{"formula": "MoO2Br* → MoOBr* + O* on the Si-terminated tetragonal MoSi2(112) surface", "xc": "harmonic transition-state theory on r2SCAN+rVV10//rev-vdW-DF2", "remark": "the same calculation in rev-vdW-DF2 missed its lab check on barriers; the surface itself rearranges", "base-10 logarithm of the forward reaction rate constant in s⁻¹ at 200 °C": 1.7, "base-10 logarithm of the forward reaction rate constant in s⁻¹ at 300 °C": 3.6, "base-10 logarithm of the forward reaction rate constant in s⁻¹ at 400 °C": 5.0}
{"formula": "gas-phase reaction Zn(nPr)2 → Zn(nPr) + nPr", "xc": "ωB97M-V//PBE0-D3(BJ)", "remark": "this method missed its lab check", "bond dissociation enthalpy (BDE) at 298 K [kJ/mol]": 282.4, "reaction Gibbs energy, ΔrG, at T = 298 K and p = 1 bar [kJ/mol]": 223, "reaction Gibbs energy, ΔrG, at T = 500 K and p = 1 bar [kJ/mol]": 180, "reaction Gibbs energy, ΔrG, at T = 700 K and p = 1 bar [kJ/mol]": 138}
{"formula": "In2O3 (Ia-3) doped with scandium to 9.5×10²⁰ cm⁻³ (3.12% of the indium sites)", "case": "dopants: neutral and periodic, site neighbors: 6 O, lattice: undoped r2SCAN, site symmetry: 2, SOC: off", "xc": "LAK on r2SCAN geometries", "remark": "not checked against measurements; another form is close in energy, and other methods may prefer it", "ΔEV on doping (host-core aligned) [eV]": -0.001, "spectral weight retained by the valence band edge [%]": 96, "Sc contribution to the valence band maximum [%]": 0.1, "ΔE_CBM (doped minus undoped, host cores aligned) [eV]": 0.089, "CBM spectral weight [%]": 98, "proportion of the CBM wavefunction residing on Sc [%]": 0.6}
{"formula": "a free-standing (100) film of 8 cation layers cut from tetragonal (P42/nmc) ZrO2", "case": "indexed on a 3.6 × 3.6 × 5.2 Å cell, with 1 × (3 O replaced by 2 N) on each face per 37 Å² cell", "xc": "one-shot HSE06 on r2SCAN+rVV10 orbitals and geometries", "remark": "this method missed its lab check; it may have no barrier to the lower form; only metastable; the k-mesh can miss a band edge", "bulk-referenced ionization potential (average of the two surfaces) [eV]": 7.14}
{"formula": "Al/Ir-terminated IrAl(110) with adsorbed CH3CH2CH2CH3", "xc": "rev-vdW-DF2", "ΔZPVE on adsorption [eV]": -0.03, "Bader charge on the adsorbate (net) [e]": -0.02, "ΔΦ_ads at an area of 1.02 nm² per adsorbate [eV]": -0.40, "highest harmonic vibrational frequency of the adsorbate [cm-1]": 3002}
{"formula": "single interstitial K atom in a-WN", "case": "relaxed from the largest voids, site-averaged", "xc": "RPBE on r2SCAN geometries", "remark": "the same calculation in r2SCAN missed its lab check; a learned potential made the glass; a lower path may be missing; some hops end in hardly any well; other atoms move most in some hops; single hops understate the barrier to diffusion", "single-hop diffusion barrier, easiest hop [eV]": 3.02, "E_sol at the saddle point of the easiest hop, referenced to bulk K [eV]": 4.57}
{"formula": "pair of neutral Mg and Nb atoms in vacuum", "case": "energies in the center-of-mass system, collision at zero impact parameter, lowest state found", "xc": "scalar-relativistic LDA", "remark": "not checked against measurements", "minimum internuclear distance at a collision energy of 1000 eV [Å]": 0.4985, "minimum internuclear distance at a collision energy of 3000 eV [Å]": 0.327}
{"formula": "the fifth intermediate in the aqueous cleavage of the Si-N bond of Si(NH2)2F-NHSiH3 (a cluster model of silicon nitride) by H3PO4", "case": "2 further explicit waters, etchant at 1 mol/L, associative path; at this point: adduct", "xc": "B3LYP-D4/C-PCM", "length of the Si–N bond to the leaving group [Å]": 1.959}
{"formula": "α-cristobalite SiO2(101) with 4.9 single silanols per nm²", "case": "band of the O-H stretch of hydrogen-bonded OH bonded to Si (the lower in wavenumber of 2 such; one mode per cell) at the reacting site after the step O-H* + Mo(NtBu)2(NMe2)2 → O-Mo(NtBu)2(NMe2)* + HNMe2, 1.6 nm² cell", "xc": "DFT (PBEsol)", "remark": "not checked against measurements; the product may have lower forms", "IR intensity per cell with the field normal to the surface [km/mol]": 580}
{"formula": "pristine (0001) face of the α polymorph of Al2O3", "case": "ordered monolayer of the thiol C6H5F9S (R-SH → RS* + H*, R = 1H,1H,2H,2H-perfluorohexyl, H* on a surface anion), packing density 3.41 molecules/nm², 2 per supercell", "xc": "BEEF-vdW on rev-vdW-DF2 geometries", "remark": "not checked against measurements", "reaction energy per molecule relative to the uncoated surface and gas-phase molecules (negative = favorable) [eV]": -1.69}
{"formula": "the gas-phase dissociative ionization e⁻ + Al(OMe)3 → Al(OMe)2 + OCH3⁺ (rearranged) + 2 e⁻", "xc": "CCSD(T)//ωB97X-D3(BJ)", "remark": "not checked against measurements", "0 K thermochemical threshold energy [eV]": 12.11}
{"formula": "TaN", "sg": "P-6m2", "case": "free-standing 0.44 nm thick (11-20) film, 3 atomic layers, 300 K, current along [1-100]", "xc": "RPBE on rescaled r2SCAN geometries", "remark": "not checked against measurements", "ballistic conductance per unit width [G₀/nm]": 3.20, "conductance per unit cross-section in the ballistic limit [×10¹⁵ S/m²]": 0.558, "ratio of ballistic conductance per cross-sectional area to that of the bulk": 13.5, "conductivity relative to bulk at the same constant relaxation time": 14.7, "percentage of ballistic conductance carried by majority-spin electrons [%]": 40}
{"formula": "NbNiAs2 (niobium nickel arsenide)", "sg": "Pnma", "case": "after r2SCAN structural relaxation, unit cell with b < a < c", "xc": "DFT (r2SCAN)", "⟨vF⟩ [×10⁵ m/s]": 3.68}
{"formula": "InGaZnO4 (indium gallium zinc oxide)", "sg": "P2/m", "case": "N–Zn complex (N_{O}–Zn_{Ga}), ordered rows of Ga and Zn, defect charge +3, electron spin 1/2, site: O (neighbours 1 Ga + 3 In, avg. 2.15 Å), symmetry ≈ C1", "xc": "hybrid DFT (HSE06)", "N↑ − N↓ summed over all Ga atoms [electrons]": 0.00, "N↑ − N↓ summed over all In atoms [electrons]": 0.02, "N↑ − N↓ summed over all N atoms [electrons]": 0.62, "N↑ − N↓ summed over all O atoms [electrons]": 0.34, "N↑ − N↓ summed over all Zn atoms [electrons]": 0.02}
{"formula": "CdTe (cadmium telluride)", "sg": "F-43m", "case": "slip by 1/6[11-2] on (111), glide-set plane, p-type with a carrier density of 2×10²⁰ cm^-3", "xc": "DFT (r2SCAN)", "remark": "not checked against measurements", "unstable stacking-fault energy, relaxed only along the normal [mJ/m²]": 470, "fractional slip displacement at the energy maximum, relaxed only along the plane normal": 0.5, "peak restoring shear stress from the GSFE curve, normal-only relaxation [GPa]": 5.93, "generalized stacking fault energy (GSFE) at the end of the slip path, relaxed only normal to the fault plane [mJ/m²]": 8.9}
{"formula": "amorphous InGaZnO_x (In/Ga/Zn molar ratio 3/1/1)", "case": "nearest metal to an H on metal at interstitial H (charge -1)", "xc": "LAK ΔSCF on r2SCAN geometries", "remark": "not checked against measurements; a learned potential made the glass; without the cell's charged background, about 0.2 eV higher per unit of positive charge; most sites include a lasting rearrangement of the glass; most sites probably have a lower form", "In 3d core-level shift (CLS) averaged over 10 In sites and referenced to the mean In binding energy in the defect-free film [eV]": -0.16, "min. ΔBE(In 3d) (10 In sites, vs. mean In BE of the defect-free film) [eV]": -0.50, "XPS binding-energy shift of In 3d from the indium average in the defect-free film (highest value among 10 sites where the probed atom is In) [eV]": 0.13, "In 3d core-level binding energy shift relative to the In average in the defect-free film, averaged over the 3 sites bonded to 4 O and 1 H [eV]": -0.01, "In 3d core-level binding energy shift relative to the In average in the defect-free film, averaged over the 7 sites bonded to 5 O and 1 H [eV]": -0.22}